DFT results

formula & symmetry & functional & computed band-gap energy [eV] & measured \\
\hline
Na$_{2}$O$_{2}$ & P$\bar{6}$m2 & r2SCAN+rVV10 & 2.33 & - \\
CdPd$_{5}$Se & P4/mmm & r2SCAN & 0.00 & - \\
NaCdS$_{3}$C$_{3}$N$_{3}$ & P6$_{3}$/m & DD-r2SCANH with spin-orbit coupling & 6.76 & - \\
InLiBr$_{4}$ & I$\bar{4}$ & HSE06 & 4.08 & - \\
CaSi$_{2}$B$_{2}$O$_{8}$ & Pnma & PBE0 & 8.41 & - \\
MoC & I4$_{1}$md & r2SCAN & 0.00 & MoC (phase not stated): band gap 0 eV (a metal, no gap) \\
AuCsO & I4/mmm & HSE06 & 2.47 & - \\
NaTiO$_{5}$P & Cc & r2SCAN & 3.58 & - \\
dmitryivanovite (Al$_{2}$CaO$_{4}$) & - & HSE06 & 6.22 & - \\
Hg2AuSbF6 & P312 & r2SCAN+rVV10 & 0.00 & - \\
Ti$_{2}$LiNa$_{3}$O$_{6}$ & P1 & HSE06 & 5.44 & - \\
tetragonal WBaO$_{4}$ & - & HSE06 & 6.34 & - \\